Computed values

orthorhombic tantalum(V) nitride, Re on the Ta site (Re_Ta), Wyckoff position 8f, coordinated by 6 N at 2.09 Å on average by DFT-r2SCAN → Bader charge of the Re atom in charge state +2 2.50 e, Bader charge of the Re atom in charge state +1 2.35 e, Bader charge of the Re atom in charge state 0 2.17 e